Compound	Space group	Functional	Mean density of states in a window of roughly ±0.4 eV centred on EF [states/eV per atom]
RuNi2Ga3	P4/mmm	DFT-LDA	0.449